Calculated properties

r2SCAN+rVV10 run on α-cristobalite SiO2(101) with 4.9 single silanols per nm², band of the rock of CH3 bonded to Si (mixed with the antisymmetric Si-C stretch of CH3 bonded to Si; the 2nd highest in wavenumber of 3 such; 2 modes per cell) at the reacting site before the step O-SiMe3* + Al2Me6 → O-Al2Me5* + SiMe4 (earlier: SiMe3(NMe2) binds at O-H and loses NMe2 as HNMe2), 1.6 nm² cell (remark: not checked against measurements) finished: per-cell infrared absorption intensity for light polarized normal to the surface = 0.1 km/mol
rev-vdW-DF2 run on amorphous InGaZnO₄ slab bearing 6.9 OH per square nanometer of surface, band of the rock of CH3 bonded to C (the 2nd highest in wavenumber of 4 such; one mode per cell) at the reacting site before the step O-AlMe(OiPr)* + H2O → O-Al(OH)(OiPr)* + CH4 (earlier: AlMe2(OiPr) monomer binds at O-H and loses Me as CH4), 1.2 nm² supercell (remark: not checked against measurements; one small patch, and a learned potential made the glass) finished: per-cell infrared absorption intensity for light polarized normal to the surface = 16 km/mol